Computed values

Y2Si3N6 (C2/m)
functional: DFT-r2SCAN
me*: 0.83 mₑ

Hf3Se (Cmcm)
functional: optPBE-vdW
cell volume per atom: 20.4 Å³ per atom

Co2NiFeGe8 (Immm)
functional: DFT-HSE06
ΔHf: 0.16 eV per atom

Ga2In3P4As (Imm2), ε_biax = -1% in the (001) plane
functional: DFT-r2SCAN
remark: without LO-TO splitting
highest optical phonon frequency at Γ: 357 cm-1